[r²SCAN] YTl2BiS4 (P2/m): average distance from S to its 6 nearest neighbors = 3.014 Å
[HSE] Sr4SeTe2S (Cmmm): average distance from S to its 6 nearest neighbors = 3.187 Å
[HSE] ordered PbSe₀.₅S₀.₂₅Te₀.₂₅ (Cm): average distance from S to its 6 nearest neighbors = 3.024 Å, average distance from Se to its 6 nearest neighbors = 3.100 Å
[HSE] Li₂ThGeS₄ (P2/m): average distance from S to its 6 nearest neighbors = 2.752 Å